First-principles data

r2SCAN meta-GGA predicts that RbBeNbO4 (P31c) has a shear modulus of 31 GPa and an E of 74 GPa.

a dielectric-dependent hybrid + spin-orbit coupling gives the interface of β-Al<sub>0.5</sub>In<sub>0.25</sub>Ga<sub>1.25</sub>O<sub>3</sub> with β-(Al<sub>x</sub>Ga<sub>1−x</sub>)<sub>2</sub>O<sub>3</sub> (x = 0.75), (010) orientation, at the in-plane lattice constant of β-Al<sub>0.5</sub>Ga<sub>1.5</sub>O<sub>3</sub> (remark: this method failed a lab check: barrier for holes) an E<sub>v</sub>(β-Al<sub>0.5</sub>In<sub>0.25</sub>Ga<sub>1.25</sub>O<sub>3</sub>) - E<sub>v</sub>(β-Al<sub>1.5</sub>Ga<sub>0.5</sub>O<sub>3</sub>) of 0.262 eV.

r²SCAN with HSE06 band edges gives BaMg on amorphous SiO2 (remark: a learned potential made the glass; doubtful) a p-SBH of 6.48 eV.

derived from HSE06 and from an estimate of the branch point (r²SCAN+rVV10) gives Cd<sub>4</sub>OS<sub>3</sub> (No. 121) an E<sub>BP</sub> − E<sub>CBM</sub> (shifted) of 0.21 eV.

r²SCAN+rVV10 gives FeSn<sub>2</sub>(110) [I4/mcm]/SrSb<sub>2</sub>O<sub>6</sub>(11-20) [P-31m] a minimum atom–atom distance between film and substrate of 1.95 angstrom and an interfacial dipole energy of -0.596 eV.

r²SCAN+rVV10 with HSE06 band edges predicts that Si<sub>2</sub>N<sub>2</sub>O(110) [Cmc2<sub>1</sub>] grown on MgSiN<sub>2</sub>(010) [Pna2<sub>1</sub>] has an E<sub>v</sub>(Si<sub>2</sub>N<sub>2</sub>O) - E<sub>v</sub>(MgSiN<sub>2</sub>) of -1.27 eV and an E<sub>c</sub>(Si<sub>2</sub>N<sub>2</sub>O) - E<sub>c</sub>(MgSiN<sub>2</sub>) of -0.203 eV.

r2SCAN meta-GGA gives a (1 1 3)-oriented TaNb<sub>6</sub>W<sub>3</sub> surface (No. 11) an electron work function of 4.65 eV.

r²SCAN+rVV10 gives GaP(100) [F-43m]/LaAlO<sub>3</sub>(100) [Pm-3m], coincidence cell 3 an interfacial work of separation of 1.44 J/m^2, a minimum atom–atom distance between film and substrate of 1.85 angstrom and an interfacial dipole energy of 1.77 eV.

HSE06 + spin-orbit coupling predicts that the interface of GaAs<sub>1−x</sub>Sb<sub>x</sub> (x = 0.3125) with In<sub>x</sub>Al<sub>1−x</sub>As (x = 0.25), (001) orientation, at the in-plane lattice constant of In<sub>0.25</sub>Al<sub>0.75</sub>As has an E<sub>c</sub>(In<sub>0.25</sub>Al<sub>0.75</sub>As) - E<sub>c</sub>(GaAs<sub>0.6875</sub>Sb<sub>0.3125</sub>) of 0.349 eV, an E<sub>v</sub>(GaAs<sub>0.6875</sub>Sb<sub>0.3125</sub>) - E<sub>v</sub>(In<sub>0.25</sub>Al<sub>0.75</sub>As) of 0.745 eV, a calculated band gap of GaAs<sub>0.6875</sub>Sb<sub>0.3125</sub> of 0.834 eV and a calculated band gap of In<sub>0.25</sub>Al<sub>0.75</sub>As of 1.93 eV.

r2SCAN meta-GGA predicts that Pt<sub>3</sub>InSn (No. 166) has a bulk elastic modulus of 150 GPa.

r²SCAN+rVV10 predicts that Al<sub>2</sub>O<sub>3</sub>(0001) [R-3c]/GaAs(111)B [F-43m] has an interfacial work of separation of 1.62 J/m^2, a minimum atom–atom distance between film and substrate of 1.89 angstrom and an interfacial dipole energy of -0.823 eV.

r²SCAN+rVV10 predicts that Nd<sub>2</sub>O<sub>3</sub>(0001) [P-3m1]/BaO<sub>2</sub>(110) [I4/mmm] has an interfacial work of separation of 0.722 J/m^2, a minimum atom–atom distance between film and substrate of 2.45 angstrom and an interfacial dipole energy of 2.04 eV.